First-principles data

Sr2NiUO6 (space group P21/c) by DFT-HSE06 => HSE06 BTE mean free path Λ_50 at 50% thermal conductivity accumulation at room temperature 24.1 nm, fraction of the scattering of heat-carrying phonons arising from four-phonon (4ph) processes in an HSE06 Boltzmann transport calculation at room temperature 6.7 %
NiWO4 (space group P2/c, no. 13) by DFT-HSE06 => HSE06 BTE mean free path Λ_50 at 50% thermal conductivity accumulation at room temperature 30.1 nm, fraction of the scattering of heat-carrying phonons arising from four-phonon (4ph) processes in an HSE06 Boltzmann transport calculation at room temperature 3.9 %
PdCrF6 (space group P-1, no. 2) by DFT-HSE06 => HSE06 BTE mean free path Λ_50 at 50% thermal conductivity accumulation at room temperature 28.0 nm, fraction of the scattering of heat-carrying phonons arising from four-phonon (4ph) processes in an HSE06 Boltzmann transport calculation at room temperature 6.5 %, HSE06 gain in phonon thermal conductivity at room temperature on removing isotope scattering 0.36 %
CaVO2 (space group R-3m) by DFT-HSE06 => HSE06 BTE mean free path Λ_50 at 50% thermal conductivity accumulation at room temperature 47.3 nm, fraction of the scattering of heat-carrying phonons arising from four-phonon (4ph) processes in an HSE06 Boltzmann transport calculation at room temperature 5.5 %, HSE06 gain in phonon thermal conductivity at room temperature on removing isotope scattering 2.29 %
CuZn2(AsO4)2 (space group P-1, no. 2) by DFT-HSE06 => HSE06 BTE mean free path Λ_50 at 50% thermal conductivity accumulation at room temperature 37.7 nm, fraction of the scattering of heat-carrying phonons arising from four-phonon (4ph) processes in an HSE06 Boltzmann transport calculation at room temperature 8.6 %
CeNi(BO3)2 (space group R-3) by DFT-HSE06 => HSE06 BTE mean free path Λ_50 at 50% thermal conductivity accumulation at room temperature 30.3 nm, fraction of the scattering of heat-carrying phonons arising from four-phonon (4ph) processes in an HSE06 Boltzmann transport calculation at room temperature 4.4 %
BeCdGe2As4 (space group I-42m, no. 121) by DFT-HSE06 => HSE06 BTE mean free path Λ_50 at 50% thermal conductivity accumulation at room temperature 242.5 nm, fraction of the scattering of heat-carrying phonons arising from four-phonon (4ph) processes in an HSE06 Boltzmann transport calculation at room temperature 9.9 %, HSE06 gain in phonon thermal conductivity at room temperature on removing isotope scattering 3.9 %
Sm2Te3 (space group Pnma, no. 62) by DFT-HSE06 => HSE06 BTE mean free path Λ_50 at 50% thermal conductivity accumulation at room temperature 13.2 nm, fraction of the scattering of heat-carrying phonons arising from four-phonon (4ph) processes in an HSE06 Boltzmann transport calculation at room temperature 9.1 %